tetragonal In2TeS4 [P42/mcm], (001) face by r2SCAN meta-GGA => specific surface energy 0.2 J/m^2
HoCuW2O8 [P2/c] by r2SCAN meta-GGA => r2SCAN electronic dielectric constant 6.29
tetragonal HgCuAgGeTe4 [I-4], (105) face by r2SCAN+rVV10 => specific surface energy 0.5 J/m^2
PbGe2I6 [R-3m], (0001) surface by r2SCAN+rVV10 => ionization energy 6.1 eV